Simulation summary

Compound, Symmetry, Theory, Calculated band gap [eV]
As3Ge3K, Pnma, HSE06, 1.54